Simulation summary

DFT-r2SCAN predicts that ScKO2 (space group R-3m, No. 166) has a K phonon band center of 163 cm^-1, a Sc phonon band center of 277 cm^-1 and an O phonon band center of 390 cm^-1.
DFT-r2SCAN predicts that TiRb2F6 (space group P63mc, No. 186) has a Fröhlich electron-phonon coupling parameter for holes of 21.6 and a mean LO phonon frequency ω_LO of 35 meV.